crystal & symmetry & functional & result & expt. \\
\hline
O9 P3 Ru1 & No. 2 & DFT-r2SCAN & density 3.08 g/cm³; energy above competing phases -38 meV/atom; cohesive energy 5.22 eV/atom & - \\
Ag1 Cd1 In2 O12 V3 & No. 15 & DFT-r2SCAN & density 4.85 g/cm³; energy above competing phases -2 meV/atom; cohesive energy 5.08 eV/atom & - \\
cubic Laves phase CuBe$_2$ & - & DFT-r2SCAN & density 5.12 g/cm³; energy above competing phases -31 meV/atom; cohesive energy 3.98 eV/atom; states at Fermi level 0.14 per eV per atom & - \\
Cu1 Ga1 Pt2 & No. 139 & DFT-r2SCAN & density 15.61 g/cm³; energy above competing phases -29 meV/atom; cohesive energy 5.03 eV/atom; states at Fermi level 0.24 per eV per atom & - \\
Ba3 Cu6 In2 O5 Sc2 & No. 25 & DFT-r2SCAN & density 6.34 g/cm³; energy above competing phases 74 meV/atom; cohesive energy 4.89 eV/atom; states at Fermi level 0.20 per eV per atom & - \\
TaNb5C6 & C2/m & DFT-r2SCAN & density 8.84 g/cm³; energy above competing phases 10 meV/atom; cohesive energy 7.80 eV/atom; states at Fermi level 0.33 per eV per atom & - \\
WSi & Pnma & DFT-r2SCAN & density 11.73 g/cm³; energy above competing phases 114 meV/atom; cohesive energy 6.44 eV/atom; states at Fermi level 0.23 per eV per atom & - \\
Ba1 Ge2 La9 S8 & No. 166 & DFT-r2SCAN & density 5.44 g/cm³; energy above competing phases 10 meV/atom; cohesive energy 5.61 eV/atom; states at Fermi level 0.45 per eV per atom & - \\
Ge2 Ir2 K1 Zn1 & No. 129 & r²SCAN+rVV10 & density 8.75 g/cm³; energy above competing phases 227 meV/atom; cohesive energy 4.42 eV/atom; states at Fermi level 0.36 per eV per atom & - \\
C3 Ta1 Ti2 & No. 12 & DFT-r2SCAN & density 8.25 g/cm³; energy above competing phases 14 meV/atom; cohesive energy 7.63 eV/atom; states at Fermi level 0.26 per eV per atom & - \\
La2 O4 Ra1 & No. 62 & DFT-r2SCAN & density 7.27 g/cm³; energy above competing phases -22 meV/atom; cohesive energy 6.33 eV/atom & - \\
Mo6 Na1 Sb2 & No. 139 & DFT-r2SCAN & density 8.46 g/cm³; energy above competing phases 58 meV/atom; cohesive energy 4.48 eV/atom; states at Fermi level 0.49 per eV per atom & - \\
Bi2 Na1 & No. 71 & DFT-PBEsol & density 8.09 g/cm³; states at Fermi level 0.43 per eV per atom & - \\
Cs1 Li9 Na2 O30 Si12 & No. 2 & r²SCAN+rVV10 & density 2.51 g/cm³; cohesive energy 5.78 eV/atom & - \\
Cl2 K2 O14 Sr4 Ti5 & No. 42 & r²SCAN+rVV10 & density 4.41 g/cm³; energy above competing phases 53 meV/atom; cohesive energy 6.12 eV/atom & - \\
La1 O3 Tl1 & No. 185 & DFT-r2SCAN & density 7.83 g/cm³; energy above competing phases -34 meV/atom; cohesive energy 5.17 eV/atom & - \\
Cd2 Mg1 Te3 & No. 136 & r²SCAN+rVV10 & density 4.88 g/cm³; cohesive energy 2.63 eV/atom & - \\
Al4 N2 O3 & No. 9 & DFT-r2SCAN & density 2.98 g/cm³; cohesive energy 6.05 eV/atom & - \\
Cu2 O11 Si5 & No. 17 & r²SCAN+U+rVV10 & density 2.72 g/cm³; energy above competing phases 63 meV/atom & - \\
Cd1 S24 Sc22 Se24 Tc1 & No. 1 & DFT-r2SCAN & density 4.12 g/cm³; energy above competing phases 99 meV/atom; cohesive energy 4.74 eV/atom & - \\
Ba1 F6 Pb2 & No. 71 & r²SCAN+U & density 6.79 g/cm³; energy above competing phases 4 meV/atom & - \\
Ni4 Pt2 W3 & No. 71 & DFT-r2SCAN & density 16.41 g/cm³; energy above competing phases 30 meV/atom; cohesive energy 6.13 eV/atom; states at Fermi level 0.58 per eV per atom & - \\
B8 Pt1 Ti5 & No. 187 & DFT-r2SCAN & density 6.43 g/cm³; energy above competing phases 58 meV/atom; cohesive energy 6.66 eV/atom; states at Fermi level 0.39 per eV per atom & - \\
Li2 Nb1 O6 Ta1 & No. 146 & DFT-r2SCAN & density 6.05 g/cm³; energy above competing phases 2 meV/atom; cohesive energy 6.33 eV/atom & - \\
Ag1 Cu2 Zn3 & No. 71 & DFT-r2SCAN & density 8.84 g/cm³; cohesive energy 2.56 eV/atom; states at Fermi level 0.237 per eV per atom & - \\
Nb9 O16 Rb4 & No. 42 & DFT-r2SCAN & density 5.77 g/cm³; cohesive energy 6.13 eV/atom; states at Fermi level 0.141 per eV per atom & - \\
B3 Co3 Ga2 & No. 63 & DFT-r2SCAN & density 7.15 g/cm³; energy above competing phases 69 meV/atom; cohesive energy 4.96 eV/atom; states at Fermi level 0.27 per eV per atom & - \\
Ag1 Cd1 Li1 O4 Si1 & No. 82 & r²SCAN+rVV10 & density 5.46 g/cm³; energy above competing phases 31 meV/atom; cohesive energy 4.75 eV/atom & - \\
Pt1 Rb2 Se4 Sn1 & No. 140 & r²SCAN+rVV10 & density 5.73 g/cm³; energy above competing phases 29 meV/atom; cohesive energy 3.64 eV/atom & - \\
C2 Nb2 Ti1 & No. 166 & DFT-r2SCAN & density 6.83 g/cm³; energy above competing phases -14 meV/atom; cohesive energy 7.32 eV/atom; states at Fermi level 0.23 per eV per atom & - \\
K3 Mo4 Sb3 Se3 Tc2 & No. 38 & r²SCAN+rVV10 & density 5.03 g/cm³; energy above competing phases 74 meV/atom; cohesive energy 4.27 eV/atom & - \\
chalcopyrite BeSiN2 & I-42d & DFT-r2SCAN & density 3.24 g/cm³; energy above competing phases -143 meV/atom; cohesive energy 5.90 eV/atom & BeSiN2 (wurtzite, P63mc): density = 3.12 g/cm³ (pycnometric) \\